{"compound": "SbCl2F", "space_group": "P21/c, #14", "method": "r2SCAN meta-GGA", "total magnetic moment per atom [Bohr magnetons per atom]": 0.00}